Li2IrI3Br3 in P1, no. 1 was studied in MACE-MPA-0 (machine-learned potential) (remark: doubtful: it includes the strain energy of another functional's geometry), where its excess enthalpy over a mechanical mixture of P-31m Li2IrBr6 and P-31m Li2IrI6 equals -0.89 meV per atom.